Computed values

Crystal; Space group; Functional; Result
Be ZIF with CH3 at position 2 and Cl at 4 and 5; -; PBE-D3; "n 1.527; static permittivity 2.62; largest included sphere diameter 8.23 Å"
SiO2 of ATO topology with 6 –NH– bridging units; -; PBE perturbation theory; n 1.502
Ba2Cu2O3; C2/m; r²SCAN, of the electrons alone, at long wavelengths; "n 2.052; Δn 0.034"
thallium aluminum sulfate (TlAl(SO4)2); P-3; r²SCAN, of the electrons alone, at long wavelengths; "n 1.644; Δn 0.019"
zeolitic SiGeO4 (framework type ITW, 1 bridging CF2 units); -; PBE perturbation theory; n 1.506
Cd ZIF with H at position 2 and F at 4 and 5; -; PBE-D4; "n 1.262; calculated density 1.05 g cm⁻³"
double perovskite Sr2AlTaO6; Fm-3m; r²SCAN, of the electrons alone; "n 2.004; Δn 0.000"
SiO2 cancrinite framework with 12 CH2 units in bridging positions; -; PBE perturbation theory; n 1.589
CaYCuBr6; C2; r²SCAN, of the electrons alone, at long wavelengths; "n 1.855; Δn 0.185"
beryllium silicon nitride (BeSiN2); Pna21; r²SCAN, of the electrons alone, at long wavelengths; "n 2.056; Δn 0.045"
RaBa3O4; Pm-3m; r²SCAN, of the electrons alone, at long wavelengths; "n 1.973; Δn 0.000"
SiGeO4 zeolite TON with 1 bridging CH2 groups; -; the DFT code (rVV10); "n 1.542; static permittivity 4.29; calculated density 2.57 g cm⁻³"
ZIF(Mg) with Br at each of ligand sites 2, 4 and 5; -; PBE-D3; "n 1.527; largest included sphere diameter 8.47 Å"
Mg2AlTaO6; R3; r²SCAN, of the electrons alone, at long wavelengths; "n 1.884; Δn 0.090"
ZIF (M = Zn, 2-position = Br, 4,5-positions = H); -; PBE-D3; "n 1.385; static permittivity 2.17; calculated density 1.42 g cm⁻³"